Q: What does DFT-LDA give for In2Bi3Sb (P-6m2) (remark: doubtful: it includes the strain energy of another functional's geometry)?
A: The InBi$_2$–InSb$_2$ mixing energy (P6/mmm endmembers as reference) is 3.787 meV/atom.